First-principles data

monoclinic La4C4S3O in Cm by DFT (PBEsol) (remark: doubtful: the cell and its end members may not have kept one structure) -> energy of mixing from LaCO and LaCS in the C2/m structure 53.29 meV/atom